[HISS] ScAlSe2Te (space group Imm2): mixing energy relative to Sc₂Se₂Te and Al₂Se₂Te in the Immm structure = 34.68 meV/atom
[hybrid DFT (HSE06)] ScAl3Se4Te2 (space group C2) (remark: doubtful: the cell and its end members may not have kept one structure): mixing energy relative to Sc₂Se₂Te and Al₂Se₂Te in the Immm structure = 18.84 meV/atom